First-principles data

An O atom (bonded to 2 In and 1 Ga; 3.15 Å from the defect) at interstitial H (charge -1; as H on metal; nearest metals Zn at 1.8 Å, In at 1.9 Å, Ga at 2.9 Å, Zn at 3.1 Å and In at 3.1 Å) in amorphous phase of In-Ga-Zn-O with 3:2:1 cation stoichiometry was studied in r2SCAN (remark: such values missed their lab check; a learned potential made the glass; usually not the lowest form at this charge), where its quadrupole coupling C_Q of ¹⁷O equals 5.97 MHz and its field-gradient asymmetry η equals 0.18.

Within r2SCAN, the germanium–hydrogen complex (Ge_Si–H_i) in β-silicon nitride (charge +1, C1 symmetry, local vibrational mode: the 3rd highest of 4, a bend or wag of H across its bond to N) is found to have a share of the mode's kinetic energy (on the defect's H) of 0.94, a share of the mode's kinetic energy (on an N 1.07 Å from the defect's H) of 0.04 and an angle of the motion from the c axis (for the defect's H) of 89 degrees.

Within TASK on r2SCAN geometries, Si-doped GaN (P63mc, 6.25% of Ga sites substituted, 2.7×10²¹ cm⁻³) (without spin-orbit coupling, periodic arrangement of neutral dopant atoms, undoped bulk r2SCAN cell dimensions) (remark: not checked against measurements) is found to have a band velocity relative to the undoped band's (corrected for the array's band folding, at the Fermi surface) of 0.97, a spectral weight kept by the unfolded band (at the Fermi surface) of 92 %, a share of the band on Si (at the Fermi surface) of 2.4 % and a share of the band on the replaced atom before doping (at the Fermi surface) of 2.3 %.

Within RPBE//rev-vdW-DF2, adsorbed OH on the Hf/N-terminated (100) surface of HfN (surface cell area 1.03 nm²) (remark: not checked against measurements; the surface itself rearranges; lies above a mixture of thinner and denser layers in rev-vdW-DF2; the program warned about an electronic state) is found to have a mean formation energy per adsorbate (10.7 per nm², against H2O(g) and H2(g)) of -1.36 eV.

Y11Ni4In9 (Cmmm, #65) (crystal structure from r2SCAN, cell edges c, a, b in order of increasing length) was studied in LAK, where its ballistic conductance per area (across the (111) plane) equals 0.387 ×10¹⁵ S/m².

Within r2SCAN+rVV10//rev-vdW-DF2, the reaction CNH* → NH* + C* on Al-terminated Al3Ta(110) (remark: not checked against measurements) is found to have a reaction energy (each species adsorbed separately) of -0.76 eV.

V_O defect in the interface region of Al2O3 on GaN(0001) (1.7 Å deep in a-Al2O3 on N-face GaN (000-1), interface 2, 3 Al neighbours) was studied in HISS (remark: one site in one model; shallow levels aren't counted; the defect moves or rebonds away from this site; a lower structure may be missing), where its stable charge with the Fermi level at the VBM of GaN equals 2 e and its stable charge with the Fermi level at the CBM of GaN equals 0.00 e.

Within r2SCAN+rVV10 with HSE06 band edges, an oxygen substitutional on selenium in γ-indium monoselenide (R3m, #160) (site 3a, first shell 3 × In at 2.65 Å on average, in the dopant's best-case growth limit, with O at -3.19 eV and Se at -1.31 eV versus their elemental reference phases) (remark: not checked against measurements) is found to have a formation energy with Fermi level at valence band top (charge 0) of 0.95 eV and a formation energy with Fermi level in mid gap of 0.95 eV.

Within rev-vdW-DF2, an adlayer of Cp on Si-terminated Mo3Si(110) (1.35 nm² cell) (remark: not checked against measurements) is found to have a mean formation energy per adsorbate (5.2 per nm², against CH4(g) and H2(g)) of 5.91 eV and a mean formation energy per adsorbate (5.9 per nm², against CH4(g) and H2(g)) of 6.11 eV.

Within transition-state theory on rev-vdW-DF2//r2SCAN+rVV10, the reaction MoF6 → MoF5* + F* at a full inhibitor layer of butanethiol (bound by BuSH → C4H9* + S* + ½ H2; 2.7 per nm²), less one molecule per cell, on W(110) (clean surface) (A = 1.48 nm², P = 10 Pa) (remark: not checked against measurements; from a constrained structure, not a true saddle; with estimated vibrations) is found to have a log10 of the net rate per site in s⁻¹, ignoring competing reactions (250 °C) of 4.2, a log10 of the net rate per site in s⁻¹, ignoring competing reactions (400 °C) of 4.1 and a log10 of the net rate per site in s⁻¹, ignoring competing reactions (550 °C) of 4.1.

A C atom (bonded to H and 2 C, and to Mo of the surface) of intact adsorbed (benzene)(1,3-cyclohexadiene)ruthenium on bare Mo(110) (coverage 0.89 per nm²) was studied in PBEsol ΔSCF on r2SCAN+rVV10 geometries (remark: its lab check passed, but had no case like this; partly dissociated, with a bond stretched by over 18%), where its core-level C 1s binding energy (from the Fermi level, calibrated to one measured line) equals 283.77 eV.

An O atom (bonded to 4 In at 2.18 to 2.26 Å) in amorphous In2O3 (quenched, defect-free, sample ID 1) was studied in r2SCAN with semicore states (remark: such values missed their lab check; a learned potential made the glass; the sign means little, as η is near 1), where its quadrupole coupling C_Q of ¹⁷O equals 1.75 MHz.

Within PBEsol, SrCd2Ga2 (I4/mmm, #139) (r²SCAN geometry) is found to have a ballistic conductance per area (across the (001) plane) of 0.608 ×10¹⁵ S/m², a ballistic conductance per area (across the (100) plane) of 0.455 ×10¹⁵ S/m², a ballistic conductance per area (across the (110) plane) of 0.463 ×10¹⁵ S/m², a ballistic conductance per area (across the (101) plane) of 0.489 ×10¹⁵ S/m² and a ballistic conductance per area (across the (111) plane) of 0.476 ×10¹⁵ S/m².

Within PBEsol, the close-packed A-step edge (square microfacet) on the (111) face of CoSi2 (cobalt disilicide) (fluorite-type, no reconstruction, one-trilayer-high step from the (223) vicinal surface, 15.2 Å wide terraces with full Si-Co-Si termination, edge termination ranked third in stability by PBEsol at the midpoint of the chemical potential range, minimum coordination number 4 (on Co), Si-deficient by 1 atom per period with respect to the crystal and its terraces) is found to have a lowering of the step energy by relaxation (per period) of 148 meV, a number of missing neighbours per period (within 2.76 Å, beyond the terraces') of 2.67, a step period of 3.76 Å and a step height of 3.07 Å.

the reaction cyclo[C(CH2CH3)CH2CH2CH2CH]* → cyclo[C(CH2CH3)CH2CH2CHCH]* + H* on Ni(111) was studied in optB88-vdW//rev-vdW-DF2 (remark: not checked against measurements), where its reaction energy (each species adsorbed separately) equals -0.24 eV.

BuNH2 adsorbed on amorphous SiO2 with 4.1 OH per nm² (coverage 0.69 per nm², intact) was studied in r2SCAN+rVV10 (remark: one small patch, and a learned potential made the glass; the surface is metastable, as it has a lower form), where its deformation energy of the surface equals 0.51 eV, its deformation energy of the adsorbate equals 0.06 eV, its interaction energy of the deformed adsorbate and surface equals -1.88 eV and its nonlocal dispersion term of the adsorption energy equals -0.41 eV.

Within rev-vdW-DF2, MoF4* decomposition to MoF3* + F* over Mo/N-terminated β-Mo2N(001) (remark: this method missed its lab check) is found to have an activation barrier from the adsorbed reactant of 0.81 eV.

the gas-phase reaction Si(NMe2)4 + HF → SiF(NMe2)3 + HNMe2 was studied in r2SCAN-D4//PBE0-D3(BJ) (remark: not checked against measurements), where its reaction enthalpy at 298 K equals -97.4 kJ/mol.

Within a mean-field microkinetic model on r2SCAN+rVV10//rev-vdW-DF2 (worse than guessing on published processes), thermal ALD, film: RhAl, starting surface: RhAl(110), mixed Al/Rh termination, pulse sequence: RhH(PF3)4, AlH(CH3)2 (doses: 10 Pa for 2 s then 100 Pa for 10 s, with 5 s purges) (remark: this model missed its lab check; growth from the precursor alone may be false; saturation is unsure, as dense layers rebuild the surface; no growth of RhAl, with solid C favoured; that may be false, as this functional puts deposition too far uphill; not yet steady) is found to have a net Al growth per cycle (100 °C) of 0.00 atoms/nm² and a net Rh growth per cycle (100 °C) of 0.10 atoms/nm².

Li9Al4 (C2/m, #12) (structure optimized with r2SCAN, axes chosen so that a > c > b) was studied in r2SCAN + Boltzmann transport with a constant mean free path (remark: this method missed its lab check; a component's sign depends on the scattering that is assumed; the bands' parts of the mean Hall coefficient nearly cancel, so unequal scattering could change even its sign), where its ordinary weak-field Hall coefficient at 295 K (negative if electron-like) (averaged over directions) equals -0.460 ×10⁻¹⁰ m³/C.

Within r2SCAN+rVV10, SiH2(NHtBu)2 adsorbed on bare TiN(100) (coverage 0.56 per nm², intact) is found to have a net Bader charge on the adsorbate of 0.12 e and a work function change on adsorption of -0.45 eV.

the gas-phase reaction CH3CH2SH + SiH(OSiH3)3 → H2 + Si(OSiH3)3(SCH2CH3) (second reactant: a molecular model of a hydride; surface modeled: silica) was studied in ωB97M-V//ωB97X-D3(BJ), where its Eckart tunneling factor at the highest transition state (100 °C) equals 3.9, its Eckart tunneling factor at the highest transition state (200 °C) equals 2.1, its Eckart tunneling factor at the highest transition state (300 °C) equals 1.6 and its Eckart tunneling factor at the highest transition state (400 °C) equals 1.4.

Within harmonic transition-state theory on rev-vdW-DF2, the reaction Ta((CH3)3CN)(N(CH3)2)(NH)* → Ta((CH3)3CN)(NH)* + N(CH3)2* on N-terminated ε-TaN(10-11) (remark: this method missed its lab check on barriers; the saddle has no imaginary mode on a rigid slab; the barrier may be too low, as DFT didn't follow the whole path) is found to have a log10 of the forward rate constant in s⁻¹ (200 °C) of 0.4, a log10 of the forward rate constant in s⁻¹ (300 °C) of 2.4, a log10 of the forward rate constant in s⁻¹ (400 °C) of 3.9 and a log10 of the backward rate constant in s⁻¹ (300 °C, per site at unit coverages) of 5.3.

the dissociation of adsorbed CH3N(CH)CH3 into adsorbed CH3N(CH)CH2 and H on Ir(111) was studied in r2SCAN+rVV10//rev-vdW-DF2 (remark: the same calculation in rev-vdW-DF2 missed its lab check), where its activation barrier from the adsorbed reactant equals 0.82 eV.

The reaction Si-O + H2O → Si-OH + H-O of one molecule with one Si-O bond in amorphous carbon-doped silicon oxide (SiCOH) with a methyl/Si molar ratio of one third (represented by Si30C10O55H30) (for the bond with the lowest-energy transition state found) was studied in r2SCAN+rVV10 (remark: barely checked against measurements; the glass is a bond-switching model; probably about 0.2 eV too low, to judge by coupled cluster on molecules), where its activation barrier (from the molecule's lowest state beside the bond) equals 0.93 eV.

Within scalar-relativistic Hartree-Fock, an isolated Mg⁰–Rb⁰ atom pair (lowest-energy electronic solution found, vs. two non-interacting atoms) (remark: not checked against measurements) is found to have an interaction energy (3 Å apart) of 0.841 eV, an interaction energy (3.25 Å apart) of 0.487 eV and an interaction energy (3.5 Å apart) of 0.274 eV.

monoclinic (P21/c) HfO2 with Al on 6.25% of the cation sites, Sc on 6.25% of the cation sites and compensating vacancies on 3.12% of the O sites (stress-free, one quasi-random Hf28Al2Sc2O62 cell) was studied in r2SCAN+rVV10, where its monoclinic angle equals 99.4 degrees and its volume per cation site equals 33.91 Å³.

O_i defect in amorphous Ga-Zn oxide, cation ratio Ga:Zn = 1:5 (where, in charge state 0, a peroxide bond joins an O with 1.93 and 2.08 Å bonds to Zn and an O with 1.94 and 1.98 Å bonds to Zn, EF at the conduction band bottom, referenced to half the energy of O2) was studied in HSE06 (relaxed in HSE06) (remark: a learned potential made the glass; not checked against measurements, and a related check on crystals missed; one site in one model), where its formation energy (charge 0) equals 0.85 eV.

CH3CCHC* → CH2CCHC* + H* on the Ni/Si-terminated NiSi(010) surface (lattice parameters b < a < c) was studied in rev-vdW-DF2 (remark: this method missed its lab check), where its activation barrier from the adsorbed reactant equals 0.98 eV.

An O atom (neighbours Zn at 1.94 Å (which has 3 O), Zn at 2.06 Å (3 O), In at 2.20 Å (5 O), In at 2.21 Å (5 O); 2.78 Å from the defect) at an O vacancy (charge +2; the missing O was bonded to 1 In and 3 Zn; nearest metals In at 2.0 Å, Zn at 2.0 Å, Zn at 2.3 Å, Zn at 3.1 Å and Zn at 3.2 Å) in a-InGaZnO4 at a low density of 4.75 g/cm³ was studied in LAK with a full core hole on r2SCAN geometries (remark: such values missed their lab check; a learned potential made the glass), where its shift of the onset of the O K-edge absorption (relative to the same atom without the defect) equals 0.20 eV and its shift of the centroid of the O K-edge absorption (relative to the same atom without the defect) equals 0.07 eV.

Within transition-state theory on ωB97M-V//r2SCAN+rVV10, the reaction H2(g) + Cl* → H* + HCl(g) (exchange with a surface group; the two bonds swap partners) at a surface Si atom on chlorine-terminated Si(001)-2×1 surface, in-plane strain −3.0% (positive = tensile) (2.22 nm² surface cell) (remark: not checked against measurements) is found to have a log10 of the rate of crossing the barrier in s⁻¹ (from the gas at 1 Torr, per free site, 400 °C) of -13.4, a log10 of the rate of crossing the barrier in s⁻¹ (from the gas at 1 Torr, per free site, 600 °C) of -9.4, a log10 of the rate of crossing the barrier in s⁻¹ (from the gas at 1 Torr, per free site, 800 °C) of -6.9 and a log10 of the rate of crossing the barrier in s⁻¹ (from the gas at 1 Torr, per free site, 1000 °C) of -5.1.

the reactant complex of the gas-phase oxidative addition Rh(acac) + CH3OH → RhH(CH3O)(acac) (triplet; acac: acetylacetonate) was studied in ωB97X-D3(BJ) (remark: a ground state's spin is unsure), where its entropy at 298 K and 1 bar relative to the separated reactants equals -145.0 J/(mol K).